slab model of the tetragonal ZrO2 (001) surface (P42/nmc, free-standing, 6 cation layers), orientation given for a 3.6 × 3.6 × 5.2 Å bulk cell, each surface carrying 4 adsorbed H2O per 26 Å² | r2SCAN on r2SCAN+rVV10 geometries (remark: the same calculation in r2SCAN+rVV10 missed its lab check; the bare film is only metastable; it may have no barrier to the lower form; only metastable) | ΔE_ads per H2O vs. the bare slab (exothermic if negative): -0.879 eV
C2H4_ad → 2 CH2_ad on Ir(100) | RPBE//rev-vdW-DF2 | activation barrier relative to the adsorbed reactant: 1.25 eV | energy of the activated complex relative to the reactant in the gas phase: 0.33 eV
4H-SiC, P–Sc complex (P(C)–Sc(Si)), on the quasi-cubic site of C and the quasi-cubic site of Si, net spin 1 μB at charge +1 and 0 μB at charge 0 | DD-r2SCAN (remark: such values missed their lab check) | E(q = +1, Req of q = 0) − E(q = +1, Req of q = +1): 0.36 eV | Huang-Rhys parameter for charge state +1, from the relaxed geometry of charge state 0: 5.8 | effective phonon frequency ħΩ for charge state +1 in the +1/0 configuration coordinate diagram: 53 meV | E(q = 0, Req of q = +1) − E(q = 0, Req of q = 0): 0.44 eV | Huang-Rhys parameter for charge state 0, from the relaxed geometry of charge state +1: 6.9 | effective phonon frequency ħΩ for charge state 0 in the +1/0 configuration coordinate diagram: 57 meV
amorphous SiCN:H with a hydrogen content of 21 at.% (simulation cell Si46N32C26H28), reaction Si-N + H2 → Si-H + H-N of one molecule with one Si-N bond, at one Si–N bond (1.94 Å) chosen for its low-lying transition state, where the attacked Si has 2 N and 2 C neighbors and the leaving N has 3 Si, at 103° and 144° to the bond | r2SCAN on r2SCAN+rVV10 geometries (remark: not checked against measurements; the glass is a bond-switching model; this glass's gap and easiest reactions may be those of defects) | insertion energy of the intact molecule from the gas phase to a site beside the bond in the empty glass: 0.50 eV
Al(CH2CHCH2)Cl on Al-terminated Ni2Al3(10-11) | RPBE//rev-vdW-DF2 (remark: the same calculation in rev-vdW-DF2 missed its lab check) | formation energy taking Al(s), CH4(g), HCl(g) and H2(g) as the reference states: 1.32 eV
H_i in a-In-Al-Zn-O (In:Al:Zn = 3:1:2), N = 154 atoms, sample 5, EF − E_CBM = 0, with respect to ½H2 | DD-PBE0 (remark: a learned potential made the glass; the activation energy is too high, to judge by measurements on In-Ga-Zn oxides) | sum of the lowest formation energy and the long-range migration barrier, charge +1: 0.68 eV
reaction Al(iPr-amd)(CH3)2* → Al(iPr-amd)(CH3)* + CH3* on Al-terminated NiAl(100), iPr-amd: N,N'-diisopropylacetamidinate | RPBE//rev-vdW-DF2 | energy of the activated complex relative to the reactant in the gas phase: 0.74 eV
2H-AlN, Be–H complex (Be(Al)–H(i)), total magnetic moment 1 μB for q = -1 and 0 μB for q = -2 | DFT (r2SCAN) (remark: one charge is never the lowest (negative U); the pair isn't bound at some charges; this method missed its lab check) | transition level ε(-1/-2) measured from the VBM: 2.41 eV | transition level ε(-1/-2) measured down from the CBM: 2.49 eV
a-Ga2O3, Ga atom (bonded to 5 O at 1.84 to 2.09 Å), defect-free quenched configuration #6 | r2SCAN with semicore states (remark: such values missed their lab check; a learned potential made the glass) | ⁷¹Ga C_Q: 9.8 MHz
the aqueous cleavage of the Si-O bond of SiF-O at a corner of the prism Si6O9, on the edge between its two triangles, whose other corners bear H (a cluster model of SiO2) by acid hydrolysis with H3O⁺, 3 further explicit waters, etchant at 1 mol/L, an alternative to the lowest path found, associative path | ωB97M-V/C-PCM//B3LYP-D4 (remark: this method missed its lab check; probably too high, as the hydronium must stay beside the bond) | Gibbs free energy barrier at 25 °C (largest rise from the reactants or any preceding minimum): 113.7 kJ mol⁻¹
amorphous In-Zn oxide (In:Zn = 1:5), O atom (bonded to 4 Zn; 3.00 Å from the defect) at interstitial H (charge +1; as a hydroxyl; nearest metals Zn at 2.3 Å, Zn at 2.4 Å, Zn at 2.6 Å, Zn at 2.7 Å and Zn at 2.8 Å) | LAK on r2SCAN geometries (remark: such values missed their lab check; a learned potential made the glass; includes a lasting rearrangement of the glass) | ¹⁷O quadrupolar coupling constant C_Q: -1.94 MHz
a single Rh adatom on Au(111) | RPBE (remark: the same calculation in r2SCAN+rVV10 missed its lab check on barriers; functionals disagree on its spin) | hopping barrier along the easiest diffusion direction: 0.118 eV